First-principles data

abstraction RuF₅(g) + CH₃(g) → RuF₄(g) + CH₃F(g)
functional: PBE0-D3(BJ)//ωB97X-D3(BJ)
remark: the same calculation in ωB97M-V missed its lab check on transition metals' reaction enthalpies
H(products) − H(reactants) at 298 K: -208.3 kJ mol⁻¹

the gas-phase abstraction Pt(CH3)3Cp + O → Pt(CH2)(CH3)2Cp + OH
functional: r²SCAN-D4//ωB97X-D3(BJ)
remark: the same calculation in ωB97M-V missed its lab check on transition metals' reaction enthalpies
H(products) − H(reactants) at 298 K: -39.5 kJ mol⁻¹

gas-phase ligand exchange Ru(acac)2(CO)2 + AlCl3 → Ru(acac)Cl(CO)2 + Al(acac)Cl2, acac: acetylacetonate
functional: PBE0-D3(BJ)//ωB97X-D3(BJ)
remark: not checked against measurements
H(products) − H(reactants) at 298 K: -79.6 kJ mol⁻¹

gas-phase reaction RuOF₄ + HN(CH₃)₂ → RuO(N(CH₃)₂)F₃ + HF
functional: PBE0-D3(BJ)//ωB97X-D3(BJ)
remark: the same calculation in ωB97M-V missed its lab check on transition metals' reaction enthalpies
H(products) − H(reactants) at 298 K: -111.8 kJ mol⁻¹